HSE06 gives beta-OsP4 a computed Eg^dir of 2.22 eV. Measurements on it find a band gap of 0.6 eV (h, triclinic, powder, 450 to 500 K, thermal gap, twice the resistivity activation energy, resistivity vs temperature). HSE06 predicts that Cs2Li2BeAl2As4 in Ibam, orthorhombic has a computed Eg^dir of 1.00 eV and a computed energy gap including spin-orbit interaction of 0.70 eV. HSE06 predicts that ScTaN2 in P63/mmc has a computed Eg^dir of 0.34 eV and a computed energy gap including spin-orbit interaction of 0.17 eV. HSE06 predicts that Zn6Ga10Ge9N26 in P3, trigonal has a computed Eg^dir of 2.94 eV. HSE06 predicts that Sc2Mo3O12 in P2/c, monoclinic has a computed Eg^dir of 4.10 eV and a computed energy gap including spin-orbit interaction of 4.08 eV. HSE06 gives KNaB2Te2O10 in Pna21, orthorhombic a computed Eg^dir of 4.32 eV. HSE06 gives HgTe2 in P3221, trigonal a computed Eg^dir of 1.43 eV. HSE06 gives YIr2O6 in P-31m, trigonal a computed Eg^dir of 0.89 eV. HSE06 predicts that Ag6Al5Si6BO24 in P1, triclinic has a computed Eg^dir of 3.96 eV, a computed energy gap including spin-orbit interaction of 3.92 eV, a crystallographic density Dx of 3.05 g/cm3 and an energy relative to competing phases of 35 meV/atom. HSE06 gives Bi2CrO4(SeO4)2 in C2/c, monoclinic a computed Eg^dir of 3.76 eV and a computed energy gap including spin-orbit interaction of 3.47 eV. HSE06 gives Ca3ZnO4 in P3121 a computed Eg^dir of 4.42 eV. HSE06 predicts that SbSi6N7 in P31c has a computed Eg^dir of 3.56 eV, a computed energy gap including spin-orbit interaction of 3.46 eV, a crystallographic density Dx of 4.01 g/cm3 and an energy relative to competing phases of 325 meV/atom. HSEsol predicts that CsPrS2 in P63/mmc (remark: 4f levels left out) has a computed Eg^dir of 3.36 eV. HSE06 gives Ge4Si4B9As8N9 in P3m1, trigonal a computed Eg^dir of 2.06 eV and a computed energy gap including spin-orbit interaction of 1.94 eV. HSE06 predicts that CdIn2GeP4 in Pmn21, orthorhombic has a computed Eg^dir of 1.63 eV, a computed energy gap including spin-orbit interaction of 1.61 eV, a crystallographic density Dx of 4.64 g/cm3 and an energy relative to competing phases of 5 meV/atom. HSE06 gives BaO in P63/mmc, hexagonal a computed Eg^dir of 3.50 eV. Experiment gives BaO (NaCl type, Fm-3m) a smallest direct gap of 3.98 eV (single crystal, 2 K, direct gap at X point).